First-principles data

rev-vdW-DF2 gives the band of the Ru-C stretch of CH bonded to two C and Ru (mixed with the Ru-N stretch of NH bonded to C and Ru; the lower in wavenumber of 2 such; one mode per cell) at the reacting site after the step aniline → NHPh* + H* (aniline dissociates at a bond to H) on pristine Ru(0001) slab (cell area 1.0 nm²) (remark: the product may have lower forms) a mean length of the stretching bonds of 2.167 Å.
harmonic transition-state theory on RPBE//rev-vdW-DF2 gives the reaction BH2N(C(CH3)(NCH3))(CH3)* → Me-amd* + BH2* on Ni(111) (Me-amd: N,N'-dimethylacetamidinate) a log10 of the forward rate constant in s⁻¹ (200 °C) of 5.1, a log10 of the forward rate constant in s⁻¹ (300 °C) of 6.6, a log10 of the forward rate constant in s⁻¹ (400 °C) of 7.6, a log10 of the backward rate constant in s⁻¹ (300 °C, per site at unit coverages) of 9.7 and a log10 of the reaction probability per collision from the gas (300 °C) of -9.0.
PBEsol gives LaOsSi3 (space group I4mm) (r2SCAN structure) a ballistic conductance per area (across the (001) plane) of 0.524 ×10¹⁵ S/m², a ballistic conductance per area (across the (100) plane) of 0.367 ×10¹⁵ S/m², a ballistic conductance per area (across the (110) plane) of 0.356 ×10¹⁵ S/m², a ballistic conductance per area (across the (101) plane) of 0.399 ×10¹⁵ S/m² and a ballistic conductance per area (across the (111) plane) of 0.375 ×10¹⁵ S/m².
r2SCAN ΔSCF on r2SCAN+rVV10 geometries gives an F atom (in F5Mo; bonded to Mo; one of 5 alike) of reacted MoF6 (split into CH3F5Mo (with CH3 from the slab, with no bond to the surface) and F (on Si)) on amorphous SiO2 with 2.1 OSiMe3 and 2.1 OH per nm² (adsorption density 0.69 nm⁻²) (remark: not checked against measurements; one small patch, and a learned potential made the glass; the surface is metastable, as it has a lower form; other products may be lower; less sure, as electrons probably drifted into a level that the hole pulls down) a core-level F 1s binding-energy shift (relative to F bonded to Mo in gaseous MoF6) of -2.49 eV and a final-state (screening) part of the F 1s shift (relative to F bonded to Mo in gaseous MoF6) of -0.87 eV.
HISS predicts that interstitial H in amorphous In-Ga-Zn-O with an In:Ga:Zn atomic ratio of 3:1:1 (EF at CBM, ½H₂ as reference state, 168-atom structure no. 4) (remark: a learned potential made the glass; the activation energy is too high, to judge by measurements; the highest saddle's energy is only estimated) has a lowest formation energy plus long-range migration barrier (charge +1) of 0.28 eV.
transition-state theory on RPBE with PBEsol's prefactor gives an isolated Mo adatom on Cu(100) with 0.25 ML of Mo substituted into the surface layer (remark: not checked against measurements; the program warned about an electronic state; the added element's arrangement is assumed) a rate per path of hopping in the easiest direction (25 °C) of 1.8e-06 s⁻¹, a rate per path of hopping in the easiest direction (100 °C) of 0.0094 s⁻¹, a rate per path of hopping in the easiest direction (250 °C) of 170 s⁻¹ and a rate per path of hopping in the easiest direction (400 °C) of 38000 s⁻¹.
r2SCAN+rVV10 gives AsEt3 adsorbed on hydroxylated α-Al2O3(0001), with 15.3 bridging OH per nm² (coverage 0.73 per nm², intact) a net Bader charge on the adsorbate of 0.04 e and a vacuum level shift on adsorption of -0.21 eV.
PBEsol predicts that La3Sn5 (space group Cmcm) (r2SCAN structure, axes b < a < c) has a product ρλ of resistivity and mean free path (constant mean free path, along a) of 30.4 ×10⁻¹⁶ Ω m², a product ρλ of resistivity and mean free path (constant mean free path, along b) of 30.3 ×10⁻¹⁶ Ω m², a product ρλ of resistivity and mean free path (constant mean free path, along c) of 21.1 ×10⁻¹⁶ Ω m² and a product ρλ of resistivity and mean free path (constant mean free path, from the conductivity's mean over directions) of 26.5 ×10⁻¹⁶ Ω m².
r2SCAN+rVV10 gives NMe3 adsorbed on bare Mo(110) (molecularly adsorbed at 0.89 per nm²) a net Bader charge on the adsorbate of -0.03 e and a work function change on adsorption of -1.03 eV.
r2SCAN predicts that one N atom replacing one O atom in amorphous In-Zn oxide (In:Zn atomic ratio 1:3) (at an O site with original bond lengths of 1.97, 1.99 and 2.06 Å (Zn–O) and 2.22 Å (In–O)) (remark: a learned potential made the glass; not checked against measurements, and a related check on crystals missed; one site in one model) has a transition level above valence band (+1/-1) of 0.46 eV.
HSE06+D3(BJ)//r2SCAN+rVV10 gives an Ir monomer on bare AlN(101̄0) (adsorbed without reacting with the surface) (remark: the same calculation in r2SCAN+rVV10 missed its lab check) a binding energy against the free atom (positive if bound) of 3.74 eV.
HSE06-D3(BJ)//r2SCAN+rVV10 predicts that the reaction N-H* + Hf(NEtMe)4 → N-Hf(NEtMe)3* + HNEtMe (Hf(NEtMe)4 = tetrakis(ethylmethylamido)hafnium) on amorphous Si2N2O with 1.7 NH2, 3.4 OH and 3.4 NH per nm² (1.18 nm² cell) (remark: not checked against measurements; its edge-sharing tetrahedra may be unusually reactive; one patch of a glass that a learned potential made; the slab has a lower form) has a reaction energy (from the separated reactants to the separated products) of -1.18 eV and a reaction energy (from the separated reactants to the separated products, with the surface annealed) of -1.39 eV.
rev-vdW-DF2 gives scission of chemisorbed Ni(PF₃) into adsorbed Ni and adsorbed PF₃ on Al/Ni-terminated NiAl(110) (remark: this method puts whole depositions too far uphill) a reaction energy (each species adsorbed separately) of 0.37 eV.
PBE0-D3(BJ) predicts that gaseous W(OMe)6 has a shortest W-O distance (centre to ligand) of 1.887 Å, a longest W-O distance (centre to ligand) of 1.906 Å, an intrinsic atomic orbital charge on the central W of 2.02 e and a Bader charge on the central W of 3.21 e.
r2SCAN gives In on Al's site in Al3Sc (space group Pm-3m) (remark: not checked against measurements) a solution energy (against bulk In and bulk Al) of 0.41 eV.
r2SCAN predicts that the Cl–Sb complex (Clᵢ–Sb_Si) in c-Si (overall spin moment 1 μB when the defect charge is +1, 0 μB when it is 0, metastable arrangement when it is +1) (remark: it has rearranged away from the named sites; one charge is never the lowest (negative U); the pair isn't bound at some charges; from an extrapolated curve; such barriers missed their lab check, and real ones can be far lower) has a classical capture barrier from the configuration-coordinate curves (hole capture at charge 0) of 0.02 eV.